First-principles data

transition-state theory on optB88-vdW//r2SCAN+rVV10 (no better than guessing on published processes) predicts that the initial uptake of tricarbonyl(trimethylenemethane)ruthenium after the inhibitor ethanol (100 Pa; a full layer wherever it stays) on clean Mo(110) surface versus an a-SiO2 surface with 4.1 OH groups per nm² (precursor at 10 Pa) (remark: r2SCAN+rVV10 missed its lab check on sticking probabilities; first steps on ideal surfaces, not a film's selectivity; one patch of a glass that a learned potential made; the limits are for a further step that takes 1 s or no time; the reference surface relaxed to a lower form; the slab has a lower form; this approach missed its lab check on selectivity; uptake on Mo(110) is rough) has a log10 uptake-rate ratio, Mo(110) over SiO2, at 250 °C (lower bound) of -4.6, a log10 uptake-rate ratio, Mo(110) over SiO2, at 350 °C (lower bound) of -4.0, an upper bound of log_10(r_Mo(110)/r_SiO2), r = uptake rate, at 250 °C of -2.3 and an upper bound of log_10(r_Mo(110)/r_SiO2), r = uptake rate, at 350 °C of -0.1.